DFT results

crystal  symmetry  method  remark  result
PrCo2B2C  I4/mmm  r2SCAN  -  Pr-5d N(E_F) per eV per Pr atom 0.19; Co-3d N(E_F) per eV per Co atom 0.76; B-2p N(E_F) per eV per B atom 0.065; C-2p N(E_F) per eV per C atom 0.096
RaBe2H6  C2/c  r2SCAN  -  r2SCAN-calculated gap in the absence of spin-orbit effects 2.90 eV
V4OF11  P1  r²SCAN+U  -  T_Curie 47 K; molecular-field ordering temperature 210 K; Curie-Weiss temperature θ_CW 111 K; magnon bandwidth W 164 meV; spin wave stiffness D 41 meV Å²; micromagnetic exchange stiffness 0.57 pJ/m
TaVS4  P2/m  r²SCAN+rVV10  -  heat of formation -1.15 eV atom⁻¹
Sc5Ru2  C2/c  r2SCAN  metallic, and in good metals electrons carry most of the heat  B/G ratio 3.05; longitudinal sound velocity v_L 4.87 km s⁻¹; S-wave velocity V_S 2.33 km s⁻¹; average sound velocity 2.62 km s⁻¹; Debye temperature 283 K; minimum phonon thermal conductivity 0.70 W/m·K
Na2MnHfTe4  P2/m  r²SCAN+rVV10  -  mean atomic spin moment of manganese including its induced spin density 5 μ_B
C2H4Li2N2O6S  P2_1/c  r²SCAN+rVV10  -  G-modulus 17.1 GPa; E-modulus 44.8 GPa; Poisson coefficient 0.31; ρ 2.07 g cm⁻³; bulk modulus under hydrostatic loading 38.8 GPa; universal elastic anisotropy index 0.54
Cs3Cu2CdCl9  P-3m1  r²SCAN+rVV10  -  computed band-gap energy 0.00 eV